Calculations on yttrium indium oxide in P63cm with LDA (remark: doubtful: it includes the strain energy of another functional's geometry) yield an E_form of -3.06 eV atom⁻¹.

With MACE-MPA-0 (machine-learned potential), we obtain for RhCo4 in I4/mmm an E_form of 0.05 eV atom⁻¹.